[hybrid DFT (HSE06)] PdNi2Na2Se4 [C2/m]: mixing energy relative to Na2Pd3Se4 and Na2Ni3Se4 in the Fmmm structure = -7.278 meV atom⁻¹